Cu2In2S3Se (C2) | PET-OMAD-S+D3(BJ) (machine-learned potential) | cell volume per atom 20.9 A^3/atom
AgCs2I6Sb (P4/mmm) | DFT (PBEsol) | a 5.900 Å | lattice parameter c 12.07 Å | calculated density 4.966 g/cm3 | mean nearest-neighbor separation 3.151 Å | shortest center-to-vertex distance in the I coordination polyhedron 2.950 Å | maximum distance from I to its first-shell neighbors 3.057 Å
Al4AsPSb2 (Cm), +2% (100) biaxial strain, out-of-plane dimension fixed | DFT (PBEsol) | elastic strain energy 9.049 meV per atom | avg. in-plane stress (+ = tension) 2.787 GPa
MoSi4Ti (F222) | DFT (LDA) | density of electronic states g(E) within roughly 0.2 eV on either side of the Fermi level 0.366 states/eV per atom
LuO7Si2Y (C2), keeping the LuInSi2O7 lattice | HSEsol | computed minimum direct band gap 6.503 eV
HfN3NbZr (I4mm), +1.6% (001) biaxial strain, out-of-plane dimension fixed | PET-MAD-S 1.6 (machine-learned potential) | elastic strain energy 10.85 meV per atom | avg. in-plane stress (+ = tension) 8.920 GPa
Pb2TiMoO6 (I4/m) | DFT (LDA) | cell volume per atom 12.0 A^3/atom
SnGe3Si8 (P3m1), +1% uniaxial strain along [0001] | DFT (PBE) | elastic strain energy 1.029 meV per atom | axial stress under uniaxial loading (tensile positive) 1.518 GPa
Pd3AlPb2Br2 (Imm2), at 1.5 GPa | rev-vdW-DF2 | a 3.933 Å | b lattice parameter 4.436 Å | lattice parameter c 21.28 Å | calculated density 8.234 g/cm3 | mean nearest-neighbor separation 2.694 Å | shortest center-to-vertex distance in the Br coordination polyhedron 2.688 Å
SrBi (Cmcm) | DFT (PBE) | density of electronic states g(E) within roughly 0.2 eV on either side of the Fermi level 0.800 states/eV per atom | average Fermi velocity 4.016 10⁵ m/s
PtS2 (P-3m1), +2% (0001) biaxial strain, out-of-plane dimension fixed | r2SCAN+rVV10 (remark: doubtful: it relaxed to a cell whose proportions differ from the given one's by over 8%) | lowest zone-centre optic mode frequency (negative when imaginary) 292.8 cm⁻¹
MnO4W (Cmmm), antiferromagnetic order between adjacent (110) planes | DFT (PBEsol) | calculated density 7.882 g/cm3 | mean nearest-neighbor separation 1.946 Å; vs measured: MnO4W (huebnerite, P2/c): density 7.12 g/cm³ (natural mineral)